r2SCAN+rVV10 run on Si-doped wurtzite AlN with Si on 6.25% of cation sites and charge-compensating vacancies on 2.08% of cation sites, (0001) film, in-plane biaxial strain -1%, a single quasi-random Al44Si3N48 configuration finished: ECN of Al = 4.0, average bond length lav of Al = 1.876 angstrom, ECN of Si = 3.9, average bond length lav of Si = 1.756 angstrom, ECN of N = 3.9, average bond length lav of N = 1.866 angstrom
r2SCAN+rVV10 run on wurtzite AlN alloyed with Lu at 41.7% of the cation sites, zero stress, one Al28Lu20N48 special quasirandom structure (SQS) finished: ECN of Al = 3.9, average bond length lav of Al = 1.924 angstrom, ECN of Lu = 4.0, average bond length lav of Lu = 2.168 angstrom, ECN of N = 3.6, average bond length lav of N = 1.987 angstrom
r2SCAN+rVV10 run on wurtzite-structure AlN containing 16.7 at.% calcium and 16.7 at.% zirconium relative to total cations, (0001) film, in-plane biaxial strain +2%, a single quasi-random Al32Ca8Zr8N48 configuration finished: ECN of Al = 3.8, average bond length lav of Al = 1.925 angstrom, ECN of Ca = 4.2, average bond length lav of Ca = 2.305 angstrom, ECN of Zr = 4.0, average bond length lav of Zr = 2.082 angstrom
r2SCAN+rVV10 run on wurtzite Al0.75Sc0.25N alloyed with La at 8.33% of the cation sites, (0001) film, in-plane biaxial strain +3%, a single quasi-random Al32Sc12La4N48 configuration finished: ECN of Al = 3.9, average bond length lav of Al = 1.935 angstrom, ECN of La = 4.2, average bond length lav of La = 2.361 angstrom, ECN of Sc = 4.1, average bond length lav of Sc = 2.124 angstrom
r2SCAN+rVV10 run on wurtzite Al0.75Sc0.25N alloyed with Ga at 16.7% of the cation sites, (0001) film, in-plane biaxial strain -3%, a single quasi-random Al28Sc12Ga8N48 configuration finished: ECN of Al = 4.0, average bond length lav of Al = 1.877 angstrom, ECN of Ga = 4.0, average bond length lav of Ga = 1.934 angstrom, ECN of Sc = 4.0, average bond length lav of Sc = 2.047 angstrom
r2SCAN+rVV10 run on ZrO2:Al,Y (antipolar Pbca, Al = 6.25% of cations, Y = 6.25% of cations, compensating V_O = 3.12% of O sites), zero stress, one Zr28Al2Y2O62 special quasirandom structure (SQS) finished: ECN of Al = 5.5, average bond length lav of Al = 1.934 angstrom, ECN of Zr = 6.6, average bond length lav of Zr = 2.139 angstrom, ECN of Y = 6.3, average bond length lav of Y = 2.270 angstrom
r2SCAN+rVV10 run on wurtzite Al0.67Sc0.33N alloyed with La at 16.7% of the cation sites, (0001) film, in-plane biaxial strain 0%, a single quasi-random Al24Sc16La8N48 configuration finished: ECN of Al = 3.9, average bond length lav of Al = 1.922 angstrom, ECN of Sc = 4.1, average bond length lav of Sc = 2.112 angstrom, ECN of La = 4.2, average bond length lav of La = 2.377 angstrom
r2SCAN+rVV10 run on rs-AlN with 16.7 cation% Mg and 16.7 cation% Zr, zero stress, one Al32Mg8Zr8N48 special quasirandom structure (SQS) finished: ECN of Al = 5.8, average bond length lav of Al = 2.060 angstrom, ECN of Zr = 5.8, average bond length lav of Zr = 2.161 angstrom, ECN of Mg = 5.8, average bond length lav of Mg = 2.149 angstrom
r2SCAN+rVV10 run on wurtzite-structure AlN containing 16.7 at.% lithium and 16.7 at.% tantalum relative to total cations, zero stress, one Al32Li8Ta8N48 special quasirandom structure (SQS) finished: ECN of Al = 3.9, average bond length lav of Al = 1.888 angstrom, ECN of Li = 3.8, average bond length lav of Li = 2.028 angstrom, ECN of Ta = 4.0, average bond length lav of Ta = 1.967 angstrom
r2SCAN+rVV10 run on layered hexagonal phase of AlN with an indium cation fraction of 8.33%, constrained to stay flat, pinned to the wurtzite polymorph's (0001) surface mesh, biaxial in-plane strain of +1%, cation disorder from a single Al44In4N48 SQS finished: ECN of Al = 3.6, average bond length lav of Al = 1.843 angstrom, ECN of In = 4.1, average bond length lav of In = 2.067 angstrom, ECN of N = 3.5, average bond length lav of N = 1.852 angstrom
r2SCAN+rVV10 run on tetragonal (P42/nmc) Hf0.5Zr0.5O2 with Al on 9.38% of the cation sites and P on 9.38% of the cation sites, stress-free, one quasi-random Hf13Zr13Al3P3O64 cell (remark: the tetragonal cell is distorted, and is tetragonal only on average) finished: ECN of Al = 5.5, average bond length lav of Al = 1.920 angstrom, ECN of Hf = 6.4, average bond length lav of Hf = 2.123 angstrom, ECN of Zr = 6.3, average bond length lav of Zr = 2.124 angstrom
r2SCAN+rVV10 run on zincblende Al0.75Sc0.25N with 12.5% Y cation substitution, zero stress, one Al30Sc12Y6N48 special quasirandom structure (SQS) finished: ECN of Al = 4.0, average bond length lav of Al = 1.919 angstrom, ECN of Sc = 4.0, average bond length lav of Sc = 2.079 angstrom, ECN of Y = 4.0, average bond length lav of Y = 2.214 angstrom
r2SCAN+rVV10 run on zinc blende AlN with B on 2.08% of the cation sites, stress-free, one quasi-random Al47BN48 cell finished: ECN of Al = 4.0, average bond length lav of Al = 1.889 angstrom, ECN of B = 4.0, average bond length lav of B = 1.672 angstrom, ECN of N = 4.0, average bond length lav of N = 1.881 angstrom
r2SCAN+rVV10 run on wurtzite AlN with O on 6.25% of the anion sites and compensating vacancies on 2.08% of the cation sites, (0001) film at -1% biaxial strain, Al47N45O3 cell finished: ECN of Al = 4.0, average bond length lav of Al = 1.873 angstrom, ECN of N = 4.0, average bond length lav of N = 1.876 angstrom, ECN of O = 3.0, average bond length lav of O = 1.813 angstrom
r2SCAN+rVV10 run on zincblende Al0.75Sc0.25N with 12.5% B cation substitution, zero stress, one Al30Sc12B6N48 special quasirandom structure (SQS) finished: ECN of Al = 4.0, average bond length lav of Al = 1.900 angstrom, ECN of Sc = 4.1, average bond length lav of Sc = 2.080 angstrom, ECN of B = 3.2, average bond length lav of B = 1.548 angstrom
r2SCAN+rVV10 run on wurtzite-structure AlN containing 12.5 at.% zinc and 12.5 at.% silicon relative to total cations, zero stress, one Al36Zn6Si6N48 special quasirandom structure (SQS) finished: ECN of Al = 3.9, average bond length lav of Al = 1.882 angstrom, ECN of Si = 3.9, average bond length lav of Si = 1.773 angstrom, ECN of Zn = 3.9, average bond length lav of Zn = 2.008 angstrom
r2SCAN+rVV10 run on layered hexagonal phase of Al0.83Sc0.17N with a gallium cation fraction of 33.3%, constrained to stay flat, zero stress, one Al24Ga16Sc8N48 special quasirandom structure (SQS) finished: ECN of Al = 4.4, average bond length lav of Al = 1.958 angstrom, ECN of Ga = 4.3, average bond length lav of Ga = 1.992 angstrom, ECN of Sc = 4.8, average bond length lav of Sc = 2.103 angstrom
r2SCAN+rVV10 run on wurtzite Al0.67Sc0.33N alloyed with La at 16.7% of the cation sites, zero stress, one Al24Sc16La8N48 special quasirandom structure (SQS) finished: ECN of Al = 3.9, average bond length lav of Al = 1.922 angstrom, ECN of Sc = 4.1, average bond length lav of Sc = 2.112 angstrom, ECN of La = 4.2, average bond length lav of La = 2.378 angstrom
r2SCAN+rVV10 run on monoclinic (P21/c) Hf0.5Zr0.5O2 with Al on 6.25% of the cation sites, Ge on 3.12% of the cation sites and compensating vacancies on 1.56% of the O sites, stress-free, one quasi-random Zr15Hf14Al2GeO63 cell finished: ECN of Al = 5.1, average bond length lav of Al = 1.911 angstrom, ECN of Hf = 6.6, average bond length lav of Hf = 2.120 angstrom, ECN of Zr = 6.4, average bond length lav of Zr = 2.124 angstrom
r2SCAN+rVV10 run on layered hexagonal phase of AlN with a lutetium cation fraction of 8.33%, constrained to stay flat, pinned to the wurtzite polymorph's (0001) surface mesh, biaxial in-plane strain of -1%, cation disorder from a single Al44Lu4N48 SQS finished: ECN of Al = 3.3, average bond length lav of Al = 1.803 angstrom, ECN of Lu = 4.3, average bond length lav of Lu = 2.082 angstrom, ECN of N = 3.2, average bond length lav of N = 1.810 angstrom
r2SCAN+rVV10 run on wurtzite Al0.67Sc0.33N alloyed with B at 8.33% of the cation sites, zero stress, one Al28Sc16B4N48 special quasirandom structure (SQS) finished: ECN of Al = 4.0, average bond length lav of Al = 1.901 angstrom, ECN of Sc = 4.1, average bond length lav of Sc = 2.088 angstrom, ECN of B = 2.9, average bond length lav of B = 1.508 angstrom
r2SCAN+rVV10 run on ZB AlN containing 12.5% zinc and 12.5% hafnium (cation basis), zero stress, one Al36Zn6Hf6N48 special quasirandom structure (SQS) finished: ECN of Al = 4.0, average bond length lav of Al = 1.898 angstrom, ECN of Hf = 4.0, average bond length lav of Hf = 2.032 angstrom, ECN of Zn = 3.9, average bond length lav of Zn = 2.034 angstrom
r2SCAN+rVV10 run on Al:Hf0.5Zr0.5O2 in the antipolar Pbca phase, 6.25 cation% Al, with compensating V_O on 1.56% of O sites, film constrained in plane to the (001) net of the polar phase, biaxially strained by -2%, own lowest-energy orientation, alloy modeled by one Hf15Zr15Al2O63 SQS finished: ECN of Al = 4.8, average bond length lav of Al = 1.909 angstrom, ECN of Hf = 6.8, average bond length lav of Hf = 2.131 angstrom, ECN of Zr = 6.6, average bond length lav of Zr = 2.140 angstrom
r2SCAN+rVV10 run on wurtzite Al0.75Sc0.25N co-doped with Hf on 2.08% of cation sites and C on 2.08% of anion sites, zero stress, one Al35Sc12HfCN47 special quasirandom structure (SQS) finished: ECN of Al = 4.0, average bond length lav of Al = 1.906 angstrom, ECN of Sc = 4.0, average bond length lav of Sc = 2.076 angstrom, ECN of Hf = 4.0, average bond length lav of Hf = 2.051 angstrom
r2SCAN+rVV10 run on rs-Al0.67Sc0.33N with 8.33 cation% Mg and 8.33 cation% Ti, zero stress, one Al24Sc16Ti4Mg4N48 special quasirandom structure (SQS) finished: ECN of Al = 5.8, average bond length lav of Al = 2.075 angstrom, ECN of Sc = 5.9, average bond length lav of Sc = 2.169 angstrom, ECN of Mg = 5.9, average bond length lav of Mg = 2.176 angstrom
r2SCAN+rVV10 run on ZB AlN containing 16.7% calcium and 16.7% titanium (cation basis), zero stress, one Al32Ca8Ti8N48 special quasirandom structure (SQS) finished: ECN of Al = 3.9, average bond length lav of Al = 1.906 angstrom, ECN of Ti = 3.9, average bond length lav of Ti = 1.928 angstrom, ECN of Ca = 4.0, average bond length lav of Ca = 2.261 angstrom
r2SCAN+rVV10 run on wurtzite-structure AlN containing 4.17 at.% beryllium and 4.17 at.% hafnium relative to total cations, zero stress, one Al44Be2Hf2N48 special quasirandom structure (SQS) finished: ECN of Al = 4.0, average bond length lav of Al = 1.890 angstrom, ECN of Be = 3.9, average bond length lav of Be = 1.834 angstrom, ECN of Hf = 4.0, average bond length lav of Hf = 2.027 angstrom
r2SCAN+rVV10 run on B1-phase Al0.67Sc0.33N with B occupying 4.17% of cation sites, zero stress, one Al30Sc16B2N48 special quasirandom structure (SQS) finished: ECN of Al = 5.6, average bond length lav of Al = 2.056 angstrom, ECN of Sc = 5.8, average bond length lav of Sc = 2.164 angstrom, ECN of B = 3.0, average bond length lav of B = 1.498 angstrom
r2SCAN+rVV10 run on wurtzite Al0.67Sc0.33N alloyed with La at 8.33% of the cation sites, (0001) film, in-plane biaxial strain +2%, a single quasi-random Al28Sc16La4N48 configuration finished: ECN of Al = 3.9, average bond length lav of Al = 1.933 angstrom, ECN of Sc = 4.1, average bond length lav of Sc = 2.114 angstrom, ECN of La = 4.2, average bond length lav of La = 2.361 angstrom
r2SCAN+rVV10 run on wurtzite AlN alloyed with Sc at 50% of the cation sites, (0001) film, in-plane biaxial strain -3%, a single quasi-random Al24Sc24N48 configuration finished: ECN of Al = 4.0, average bond length lav of Al = 1.900 angstrom, ECN of Sc = 4.0, average bond length lav of Sc = 2.068 angstrom, ECN of N = 3.8, average bond length lav of N = 1.965 angstrom
r2SCAN+rVV10 run on P21/c monoclinic phase of Hf0.5Zr0.5O2 with Al dopants on 12.5% of cation sites and Nb co-dopants on 12.5%, zero stress, one Hf12Zr12Al4Nb4O64 special quasirandom structure (SQS) finished: ECN of Al = 5.2, average bond length lav of Al = 1.921 angstrom, ECN of Hf = 6.6, average bond length lav of Hf = 2.118 angstrom, ECN of Zr = 6.5, average bond length lav of Zr = 2.121 angstrom
r2SCAN+rVV10 run on Mg/O co-substituted B1-AlN (Mg on 8.33% of cation sites, O on 8.33% of anion sites), zero stress, one Al44Mg4N44O4 special quasirandom structure (SQS) finished: ECN of Al = 6.0, average bond length lav of Al = 2.018 angstrom, ECN of Mg = 6.0, average bond length lav of Mg = 2.092 angstrom, ECN of N = 6.0, average bond length lav of N = 2.019 angstrom